Simulation summary

crystal  system  functional  remark  d(Ru_ads–Al_surf), shortest [angstrom]  d(O_ads–Al_surf), shortest [angstrom]  d(C_ads–Al_surf), shortest [angstrom]  d_max(C-C) within the adsorbate [angstrom]  d_max(Ru-O) within the adsorbate [angstrom]  d_max(C-O) within the adsorbate [angstrom]
Ru(CH3C(O)CC(CH3)O)(acac)2 adsorbed on Al-terminated RuAl(100)  acac: acetylacetonate  rev-vdW-DF2  close to its periodic image, so may depend on the cell's size  2.73  1.80  2.10  1.53  2.15  1.48